DFT results

wurtzite indium antimonide, (10-10) slab, 12.0 Å film / PBEsol / ionization potential (IP): 4.55 eV [measured: InSb (F-43m): ionisation energy 4.9 eV]
ordered W0.5Mo0.5O2 (#8), nanosheet, 1 layer / PBE+D3(BJ) / electron affinity χ: 5.37 eV
In3GaTe2Se2 (#156), Pb_In (next to 1 In and 3 Te), 1 in 12 / PBE+D3(BJ) / substitution energy E_sub: 1.04 eV
WSeTe, V_Te (q = 0) in a sheet, 36-atom cell, from the pure elements / PET-MAD-S 1.6 (machine-learned potential) / defect formation enthalpy ΔHf: 2.22 eV